crystal & system & functional & remark & total force on the impinging particle [eV/Å] & nearest-neighbour projectile–Ti separation d$_{NN}$ [Å] & depth of the incident particle beneath the highest host atom (negative when above) [Å] & E$_{kin}$,proj [eV] \\
\hline
initially bare TiN(100), after 11.2 exchanges per nm² of N for 2 O & one impact of a neutral 25 eV Ar atom, incident along the normal, on a line that passes 1.72 Å from O 0.4 Å above the top and 1.61 Å from O 0.2 Å above the top, slab at 0 K, at the moment of the greatest force on the projectile & r²SCAN molecular dynamics & one trajectory, not a mean & 38.8 & 1.63 & -0.75 & 6.94 \\